Simulation summary

Compound  Case  Theory  Remark  Result
gas-phase ion-pair formation e⁻ + S(OMe)2 → S(OMe)⁻ + OCH3⁺ (rearranged) + e⁻  -  ωB97M-V//ωB97X-D3(BJ)  not checked against measurements  thermochemical threshold energy at 0 K 8.22 eV
a rearranged form of bare β-Ga2O3(010), after adsorbing 15.3 HCl per nm²  1.37 nm² cell  r²SCAN+rVV10  a rebuilt layer, which a real surface needn't reach; from a provisional projection  mean ICOHP of the intact back bonds to O before the modification (surface Ga bonded to 1 Cl of the added atoms) -5.10 eV; mean ICOHP of the intact back bonds to O after the modification (surface Ga bonded to 1 Cl of the added atoms) -4.71 eV
Nb(110) with 0.8 Cl/nm² on the terrace  etch step *NbCl + *Cl → NbCl2(g) (the Nb is an adatom, and takes Cl from the terrace), simulation cell with a 1.23 nm² cross-section parallel to the surface  r²SCAN+rVV10  not checked against measurements; the open-shell product is less sure  reaction energy (to the separated products) 5.56 eV; desorption energy of the gaseous product 5.46 eV
freestanding (001)-oriented HfO2 thin film 2 cation layers thick, cut from the ferroelectric orthorhombic Pca2_1 phase  polar axis: c, substitution: O → 2 F, substitutions per face per cell: 2, cell area: 26 Å², face labels: by as-cut polarization  HSE06 on r²SCAN+rVV10 geometries  not checked against measurements  energy of the crystal that it was cut from relative to the bulk monoclinic (P21/c) phase 72.4 meV per cation
gas-phase dissociative ionization e⁻ + Mo(NtBu)Me2 → MoMe2⁺ + NtBu + 2 e⁻  -  r²SCAN-D4//ωB97X-D3(BJ)  not checked against measurements  thermochemical threshold energy at 0 K 11.87 eV
aqueous-phase [CuF2(H2O)4]  octahedrally coordinated, doublet spin state  ωB97M-V/SMD//B3LYP-D4 with 12 explicit outer waters  a structure keeps a stray imaginary mode  total intrinsic atomic orbital charge on the outer waters 0.07 e
amorphous In-Ga-Zn oxide (In:Ga:Zn = 3:1:1)  O atom (bonded to 2 In and 2 Zn; to 2 In and 1 Zn without the defect; 3.42 Å from the defect) at interstitial H (charge -1; as a hydroxyl; nearest metals Zn at 2.5 Å, Ga at 2.5 Å, Zn at 2.5 Å, In at 2.6 Å and In at 2.8 Å)  r²SCAN  not checked against measurements; a learned potential made the glass; it may ionize in a larger cell; metals trap two of the electrons, and in HSE06 such forms are almost never as stable as charge +1; includes a lasting rearrangement of the glass; without the cell's charged background, about 0.2 eV higher per unit of positive charge; with the core hole its sign may differ  initial-state O 1s binding-energy shift (relative to its element's mean in the defect-free film) -0.60 eV; initial-state O 1s binding-energy shift (relative to the same atom without the defect) -0.42 eV
clean Ru(0001)  tetrakis(dimethylamido)hafnium adsorbed on a full inhibitor layer of 1-hexyne (bound by BuCCH → C6H9* + ½ H2; 6.3 per nm²), less one molecule per cell,, 1.57 nm² surface unit cell, gas-phase pressure of 10 Pa  transition-state theory on optB88-vdW//r²SCAN+rVV10  not checked against measurements; with estimated vibrations  log10 of the equilibrium fractional coverage by the intact molecule, ignoring reactions (250 °C) -8.5
an isolated pair of neutral Ca and Kr atoms  lowest electronic state found, relative to the separate atoms  scalar-relativistic PBE0  not checked against measurements  interaction energy (1.2 Å apart) 68.13 eV; interaction energy (1.3 Å apart) 48.55 eV; interaction energy (1.4 Å apart) 34.63 eV; interaction energy (1.5 Å apart) 24.83 eV; interaction energy (1.6 Å apart) 17.82 eV; interaction energy (1.8 Å apart) 9.136 eV
elementary step TiF4* + AlH3* → AlH3F* + TiF3* on Al-terminated Al3Ti(110)  -  r²SCAN+rVV10//rev-vdW-DF2  this method puts whole depositions too far uphill; may include the slab's own magnetism  reaction energy (each species adsorbed separately) 0.52 eV
the gas-phase dissociative electron attachment e⁻ + GeMe(NH2) → Ge(NH2)⁻ + CH3  -  r²SCAN-D4//ωB97X-D3(BJ)  not checked against measurements  thermochemical threshold energy at 0 K 2.19 eV
F2 on the bare p(2×2)-reconstructed Ge(100) surface with buckled dimers  coverage 0.78 per nm², reacted: split into 2 × F (on Ge), 1 F-F bond opened  r²SCAN+rVV10  this method missed its lab check  reactive adsorption energy from the gas (negative if exothermic) -7.62 eV
the gas-phase dissociative ionization e⁻ + RhMe(CO)2 → Rh(CO)2⁺ + CH3 + 2 e⁻  -  CCSD(T)//ωB97X-D3(BJ)  not checked against measurements; a ground state's spin is unsure  thermochemical threshold energy at 0 K 10.14 eV
amorphous Si4O5N2  one Kr atom, at one cell's bottleneck, in a ring of 6 Si, 3 N and 3 O atoms, centred 1.98 Å from the nearest atom of the undisturbed glass, closest contact Kr to O 2.69 Å  r²SCAN on r²SCAN+rVV10 geometries  not checked against measurements; a learned potential made the glass  barrier to permeation (highest point of the easiest path through the glass, relative to the free gas) 2.86 eV; barrier to diffusion (highest point of the easiest path through the glass, relative to the lowest site) 2.85 eV
water attack on cluster-modeled SiGe (GeF3-SiH3) with Ge-Si bond rupture in aqueous solution  pure water, 3 explicit water molecules added, via the associative pathway  ωB97M-V/SMD//B3LYP-D4  this method missed its lab check  Gibbs energy of the reactant complex relative to the separated reactants (25 °C) 9.8 kJ/mol; Gibbs energy of the intermediate relative to the separated reactants (adduct, 25 °C) 9.8 kJ/mol; Gibbs energy of the second transition state relative to the separated reactants (Ge-Si breaks and 2 H transfers, 25 °C) 190.4 kJ/mol; Gibbs energy of the product complex relative to the separated reactants (25 °C) -2.0 kJ/mol
wurtzite AlN co-doped with Mg (8.33% of cation sites) and Si (8.33% of cation sites)  (0001) film, 0% epitaxial strain, one Al40Mg4Si4N48 SQS supercell  r²SCAN+rVV10  -  density 3.253 g/cm³; effective polar phonon frequency (perpendicular to c) 664 cm-1; effective polar phonon frequency (along c) 613 cm-1